Computed values

NbTaC (P3m1), P_C, 1 in every 9 substituted; PBE; near-Fermi-level density of states (DOS, window half-width ≈ 0.4 eV) 0.400 states/eV per atom
Ta2NbN3 (P-6), C substituting for N, 1 in 18; r2SCAN; near-Fermi-level density of states (DOS, window half-width ≈ 0.4 eV) 0.096 states/eV per atom
MoZrS₄ (P6̄m2), P_S (next to 3 Zr), -1.6% biaxial strain in the (0001) plane, 1/16 doping; PBE+D3(BJ); near-Fermi-level density of states (DOS, window half-width ≈ 0.4 eV) 0.264 states/eV per atom
ordered Ti₀.₆Zr₀.₄N (C2/m); PBE (remark: doubtful: the k-mesh, or the interpolation on it, may be too coarse); near-Fermi-level density of states (DOS, window half-width ≈ 0.4 eV) 0.427 states/eV per atom
CoIrV₆ (Pm3̄), Ni_Co, 1 in every 4 substituted; TPSS; near-Fermi-level density of states (DOS, window half-width ≈ 0.4 eV) 0.931 states/eV per atom
Sr3TaNb2O9 (P-3m1); PBE; near-Fermi-level density of states (DOS, window half-width ≈ 0.4 eV) 0.227 states/eV per atom
Ni₇Pt₅Fe₄ (Cmm2); WC; near-Fermi-level density of states (DOS, window half-width ≈ 0.4 eV) 0.939 states/eV per atom; spin polarisation in the vicinity of the Fermi level -45.76 %; largest single-site spin moment (m_max) 3.026 μB
silicon-II(001), film thickness 4.0 Å; BLYP; near-Fermi-level density of states (DOS, window half-width ≈ 0.4 eV) 0.453 states/eV per atom
cubic Laves phase Fe₂Hf, Co_Fe, 1 in every 16 substituted; r2SCAN; near-Fermi-level density of states (DOS, window half-width ≈ 0.4 eV) 0.498 states/eV per atom; spin polarisation in the vicinity of the Fermi level -7.16 %; total magnetization of the cell 28.7 μB; largest single-site spin moment (m_max) 2.447 μB
Ni₅Co₄Fe₃ (Pmmm); PBEsol; near-Fermi-level density of states (DOS, window half-width ≈ 0.4 eV) 0.905 states/eV per atom; spin polarisation in the vicinity of the Fermi level -54.41 %; largest single-site spin moment (m_max) 2.754 μB
Rh₂LiSi₂ (P4/mbm), Li_Si⁰, 30-atom supercell; r2SCAN; near-Fermi-level density of states (DOS, window half-width ≈ 0.4 eV) 0.228 states/eV per atom
Ti₃S₅Se, V_Ti⁰ (next to 6 S) in a sheet, 27-atom supercell; r2SCAN (remark: doubtful: the average over energy may be far from the value at the Fermi level itself, and can even change the other way); near-Fermi-level density of states (DOS, window half-width ≈ 0.4 eV) 0.031 states/eV per atom
Sn2Si3 (Cm), neutral Si vacancy (site 1 of 6), 30-atom cell; PBEsol; near-Fermi-level density of states (DOS, window half-width ≈ 0.4 eV) 0.224 states/eV per atom
WN (tungsten mononitride) (P6₃mc), (101̄0) facet, film thickness 5.0 Å; PBE (remark: doubtful); near-Fermi-level density of states (DOS, window half-width ≈ 0.4 eV) 0.813 states/eV per atom
MoZr₄C₅ (R3̄m), Se_C (site 3 of 3), 20% Se substitution; PBE; near-Fermi-level density of states (DOS, window half-width ≈ 0.4 eV) 0.459 states/eV per atom
tetragonal pentamolybdenum trisilicide (I4/mcm); PBE; near-Fermi-level density of states (DOS, window half-width ≈ 0.4 eV) 0.626 states/eV per atom
Sn₂Ni₂CuAg₃ (Amm2); PBEsol; near-Fermi-level density of states (DOS, window half-width ≈ 0.4 eV) 0.490 states/eV per atom
Ni₃CoFe₂B₆ (Amm2), Pd_Ni (site 2 of 2), 1 in every 6 substituted; PW91; near-Fermi-level density of states (DOS, window half-width ≈ 0.4 eV) 0.447 states/eV per atom; spin polarisation in the vicinity of the Fermi level -10.40 %; total magnetization of the cell 5.362 μB; largest single-site spin moment (m_max) 1.219 μB
Li₁₅Si₄ (I4̄3d); r2SCAN (remark: doubtful); near-Fermi-level density of states (DOS, window half-width ≈ 0.4 eV) 0.224 states/eV per atom
NbWSe₂Te₂ (P3m1); vdW-DF2; near-Fermi-level density of states (DOS, window half-width ≈ 0.4 eV) 0.464 states/eV per atom
Ir₂Co₃Cr₃ (P6̄m2), Mo_Co, 1 in every 9 substituted; PBE (remark: doubtful: the average over energy may be far from the value at the Fermi level itself, and can even change the other way); near-Fermi-level density of states (DOS, window half-width ≈ 0.4 eV) 1.089 states/eV per atom
Al₅Cu₃Ni₂ (Cm), Co_Ni (12-fold site), 25% Co substitution; r2SCAN; near-Fermi-level density of states (DOS, window half-width ≈ 0.4 eV) 0.311 states/eV per atom
Pd2IrNiSi8 (P2/m); LAK; near-Fermi-level density of states (DOS, window half-width ≈ 0.4 eV) 0.201 states/eV per atom
NaLi6Sc (R-3m), Zn substituting for Li (next to 4 Li, 1 Na and 3 Sc), 1 in 24; PBEsol; near-Fermi-level density of states (DOS, window half-width ≈ 0.4 eV) 0.764 states/eV per atom
Zn₂CaSi₂ (Imm2), V_Si⁰ (4-fold site), 25-atom supercell; PBE; near-Fermi-level density of states (DOS, window half-width ≈ 0.4 eV) 0.288 states/eV per atom
beta-iron monoboride, Co_Fe, 12.5% Co substitution; PBE; near-Fermi-level density of states (DOS, window half-width ≈ 0.4 eV) 0.766 states/eV per atom; spin polarisation in the vicinity of the Fermi level -61.36 %; total magnetization of the cell 7.962 μB; largest single-site spin moment (m_max) 1.288 μB
SnCSi₆ (R3m); SCAN; near-Fermi-level density of states (DOS, window half-width ≈ 0.4 eV) 0.100 states/eV per atom
B2 RuTi (Pm3̄m), V_Ti⁰, 32-atom supercell; LDA; near-Fermi-level density of states (DOS, window half-width ≈ 0.4 eV) 0.393 states/eV per atom
NbHfCN (P3m1); LDA; near-Fermi-level density of states (DOS, window half-width ≈ 0.4 eV) 0.199 states/eV per atom
RuMgN₂ (R3m); LDA; near-Fermi-level density of states (DOS, window half-width ≈ 0.4 eV) 0.600 states/eV per atom
ordered TiSi₀.₅Ge₀.₅ (C2/m), V_Ge⁰, 28-atom supercell; r2SCAN; near-Fermi-level density of states (DOS, window half-width ≈ 0.4 eV) 0.647 states/eV per atom
WGeSi (I4mm); PBEsol; near-Fermi-level density of states (DOS, window half-width ≈ 0.4 eV) 0.195 states/eV per atom; VRH shear modulus G 167.5 GPa; isotropic Young's modulus in the Voigt–Reuss–Hill (VRH) scheme 397.9 GPa; elastic tensor component C11 385.6 GPa; elastic tensor component C12 137.2 GPa; elastic tensor component C13 103.0 GPa